Simulation summary

Task: estimate the HSE result for AgGe2Ta (No. 129).
Answer: volume 16.7 Å³ per atom

Q: What does OFR2 give for YNiSi2 (R-3m)?
A: The density of states within about 0.2 eV of the Fermi level is 0.313 states/eV per atom and the mean Fermi velocity is 6.162 10⁵ m/s.

Task: estimate the r2SCAN+D3(BJ)-ATM result for AsGaIn4P4 (No. 119) (at p = 2 GPa).
Answer: calculated band gap 1.09 eV

Task: estimate the PET-OMAD-S (machine-learned potential) result for Nb10PbSn (No. 12) (-1.5% uniaxial strain parallel to [100]).
Answer: lowest optical phonon at the zone centre (negative if imaginary) 69.61 cm⁻¹

Task: estimate the LDA result for Co3Ge2Mn3SiZr3 (No. 44) (remark: doubtful: it includes the strain energy of another functional's geometry).
Answer: energy of mixing from ZrMnCoGe and ZrMnCoSi in the F-43m structure -0.550 meV/atom

Q: What does HSE12 give for HfNbCu (P4/nmm)?
A: The volume is 17.3 Å³ per atom.

Task: estimate the MACE-MPA-0 (machine-learned potential) result for Mg2PdPt (No. 123) (remark: doubtful: it relaxed to a cell whose proportions differ from the given one's by over 8%).
Answer: bulk modulus 100 GPa

Q: What does optB86b-vdW give for Hf2SSe7Ti2 (No. 156) (+2% biaxial strain parallel to (0001))?
A: The density of states within about 0.4 eV of the Fermi level is 0.319 states/eV per atom, the energy relative to the unstrained cell is 6.897 meV/atom and the mean in-plane stress, positive in tension is 2.451 GPa.

Q: What does HSE06+BSE give for GeO8Si2Sn (No. 12)?
A: The refractive index at 589 nm with excitons is 1.936.

Task: estimate the LDA result for CsCuSe (No. 63) (-1.2% uniaxial strain parallel to [100]).
Answer: lowest optical phonon at the zone centre (negative if imaginary) 22.11 cm⁻¹

Task: estimate the PET-OMat-S (machine-learned potential) result for In2NNi6 (No. 225).
Answer: lowest optical phonon at the zone centre (negative if imaginary) 88.73 cm⁻¹

Q: What does PET-OMat-S (machine-learned potential) give for Al2B2P3As (P3m1) (+4.5% shear strain between [0001] and [11-20]) (remark: without LO-TO splitting)?
A: The highest zone-center phonon frequency is 711 cm⁻¹.

Task: estimate the r²SCAN result for As2LiNi2 (No. 69).
Answer: volume 15.1 Å³ per atom

Q: What does r2SCAN+rVV10 give for GePdSe4 (No. 10)?
A: The lattice constant a is 6.262 Å, the lattice constant b is 3.628 Å, the lattice constant c is 6.297 Å, the density is 6.069 g/cm³, the mean distance to the nearest neighbour is 2.508 Å and the β of the conventional cell is 108.8 °.

Q: What does GGA-PBEsol give for Cl2F2PdRb2 (No. 25)?
A: The formation energy is -1.79 eV per atom.

Q: What does r²SCAN give for In2Sr (No. 129)?
A: The density is 5.600 g/cm³, the mean distance to the nearest neighbour is 3.215 Å, the lattice constant a is 4.857 Å, the lattice constant c is 7.975 Å and the mean distance from the In site to its 4 nearest neighbours is 3.074 Å.